First-principles data

α-quartz SiO2 in P3221, Hf on Si's site next to S on O's site, in its lowest form at each charge; DD-r2SCAN (remark: the supercell may bias an open shell's anisotropy; not checked against measurements); biaxial strain coefficient of the formation energy ((001) plane, tensile strain positive) in charge state +1, Fermi energy at the valence-band maximum -111 meV/%; dE_f/dε for uniaxial stress ∥ [100] (ε > 0 in tension, q = +1, EF = E_VBM, min. over orientations) -107 meV/%; maximum strain derivative of the defect formation energy over orientations, uniaxial tension along [100], charge state +1, Fermi level at the VBM 53 meV/%
gaseous NbHEt4⁻, doublet, anion of: tetraethylhydridoniobium; ωB97X-D3(BJ); zero-point energy 7.097 eV
Ni(111) with a terrace I coverage of 1.2 nm⁻², etch step *Ni + *I → NiI(g) (the Ni is an adatom, and takes I from the terrace), 0.83 nm² cell; transition-state theory on rev-vdW-DF2//r2SCAN+rVV10 (remark: not checked against measurements; the products lie above the transition state); log10 of the barrier-crossing rate constant in s⁻¹ at 25 °C 10.6; log10 of the barrier-crossing rate constant in s⁻¹ at 250 °C 11.4; log10 of the barrier-crossing rate constant in s⁻¹ at 600 °C 11.8
ferroelectric orthorhombic HfO2, C_O-Ta_Hf associate, in its lowest form at each charge; HSE06 (remark: not checked against measurements); E_f(strained) − E_f(unstrained) for q = -3 at EF = E_VBM, hydrostatic ΔV/V0 = -1.5% 216 meV; E_f(strained) − E_f(unstrained) for q = -3 at EF = E_VBM, hydrostatic ΔV/V0 = +1.5% -208 meV; E_form(ε_biax = -2%) − E_form(ε_biax = 0), (001) plane, q = -3, EF = EV 97 meV; E_form(ε_biax = +2%) − E_form(ε_biax = 0), (001) plane, q = -3, EF = EV -264 meV; change in defect formation energy at -1% strain under uniaxial stress along [100], charge state -3, Fermi level at the VBM 1 meV; change in defect formation energy at +1% strain under uniaxial stress along [100], charge state -3, Fermi level at the VBM -12 meV